Computed values

| Crystal | Symmetry | Method | Cell volume per atom [Å³ per atom] |
|---|---|---|---|
| TlCu3Se2 | C2/m, No. 12 | r2SCAN meta-GGA | 20 |